Simulation summary

## Al(CH3)3 adsorbed on Al-terminated RuAl(100) precovered with 1.9 tmm per nm², 1.07 nm² cell, tmm: trimethylenemethane
r²SCAN+rVV10//rev-vdW-DF2 results
remark: the same calculation in rev-vdW-DF2 missed its lab check on clean surfaces
chemisorption or physisorption energy (negative if bound): -1.76 eV
change in adsorption energy relative to the clean surface (positive = weaker binding): -0.05 eV

## Y,F-codoped polar orthorhombic Hf0.5Zr0.5O2 (Pca2₁) with Y on 6.25% of cation sites and F on 3.12% of anion sites, unstressed, disorder represented by a single Hf15Zr15Y2O62F2 quasirandom cell
r²SCAN+rVV10 results
theoretical density: 8.045 g/cm3
effective frequency of the polar phonons: 306 cm⁻¹